Simulation summary

Q: What does DFT-r2SCAN give for B at the Σ11 (113)[1-10] symmetric tilt grain boundary in fcc Ir (most stable site, one solute atom per 0.86 nm²)?
A: The closest B-Ir separation at the solute atom is 2.12 Å, the Q_Bader(B solute) is 0.33 e and the V_Vor(B solute) is 9.3 Å^3.